First-principles data

Q: What does r2SCAN+rVV10 give for CuTiF6 [P-1]?
A: The formation energy is -3.0 eV per atom.

Task: estimate the r2SCAN meta-GGA result for a (010) slab of Fe4Rh3 [C2/m, monoclinic].
Answer: work function 4.7 eV

Task: estimate the r2SCAN meta-GGA result for Nb2CP [P63/mmc] (no spin).
Answer: density 6.96 g/cm³, cohesive energy 6.85 eV/atom and states at Fermi level 0.328 per eV per atom
Experiment gives Nb2CP (P63/mmc) a density of 7.09 g/cm³ (theoretical density from lattice parameters).

Q: What does r2SCAN meta-GGA give for Nd2BiO [P4/nmm, tetragonal]?
A: The shear modulus is 36 GPa and the Young's modulus is 94 GPa.

Task: estimate the r2SCAN meta-GGA result for a (110) slab of TiMo8 [I4/mmm, tetragonal].
Answer: adsorption energy of whole H2 in r2SCAN -0.45 eV

Task: estimate the r2SCAN meta-GGA result for L21 Ru2MnSi.
Answer: shear modulus 144 GPa and Young's modulus 365 GPa

Task: estimate the derived from HSE06, and from the study of self-trapping (r2SCAN, with the carrier's self-interaction removed), with any spin-orbit correction result for monoclinic Y2MoO6.
Answer: computed band gap, with any spin-orbit shift, less the depth of the self-trapped electron's level 1.97 eV

Q: What does r2SCAN meta-GGA give for a (001) slab of RuZn16Sn15As24N8 [P1, triclinic]?
A: The surface energy is 0.7 J/m².

Q: What does r2SCAN meta-GGA give for NdPd3S4 [Pm-3n, cubic]?
A: The bulk modulus is 112 GPa.

Task: estimate the r2SCAN meta-GGA result for a (111) slab of Th2NiRu [Fm-3m, cubic] (no spin) (remark: perhaps lowered by a distortion).
Answer: surface energy 0.9 J/m²

Task: estimate the r2SCAN meta-GGA result for LiBaAs [P-6m2, hexagonal].
Answer: net magnetic moment 0.0 μB per atom

Task: estimate the HSE06 hybrid DFT result for CuAlSnS4 [P4122].
Answer: computed least direct gap 1.85 eV and computed band gap with spin-orbit coupling 1.77 eV

Task: estimate the r2SCAN meta-GGA result for the (101) surface of Sc5O7 [C2/m].
Answer: adsorption energy of whole H2 in r2SCAN -0.18 eV

Q: What does r2SCAN meta-GGA give for ZrMoCr [Imma, orthorhombic] (remark: 56% if the elements aren't told apart)?
A: The share of the equilibrium shape on its main form of face is 28.8 %.

Q: What does r2SCANh give for SrHg7Zn8S16 [P1, triclinic]?
A: The computed band gap with spin-orbit coupling is 1.55 eV, the density is 5.71 g/cm³ and the energy above competing phases is 89 meV/atom.

Task: estimate the B3LYP result for Y4In3(BAs2O8)(AsO4)6 [I-42m].
Answer: volume 13 Å³ per atom